Computed values

DD-PBE0 on r²SCAN+rVV10 geometries run on rock-salt ZnO with 1 Be for Zn in 16 formula units, stress-free, space group R3m (remark: not checked against measurements) finished: calculated bandgap = 3.01 eV
HSE06 on r²SCAN+rVV10 geometries run on wurtzite AlN with 33.3% Sb on the cation sublattice, no applied stress, one SQS realization with cell contents Al₃₂Sb₁₆N₄₈ (remark: this method missed its lab check) finished: calculated bandgap (counting any defect levels) = 0.81 eV
HSE run on tetragonal (P42/nmc) Hf0.25Zr0.75O2 with Ti on 6.25% of the cation sites, stress-free, one quasi-random Zr23Hf7Ti2O64 cell (remark: not checked against measurements) finished: calculated bandgap (counting any defect levels) = 5.24 eV
LDA run on (Li, P) co-doped layered hexagonal AlN with 8.33% Li and 8.33% P on the cation sites, layers held flat, no applied stress, one SQS realization with cell contents Al₄₀Li₄P₄N₄₈ (remark: the same calculation in HSE06 missed its lab check) finished: calculated bandgap (counting any defect levels) = 1.85 eV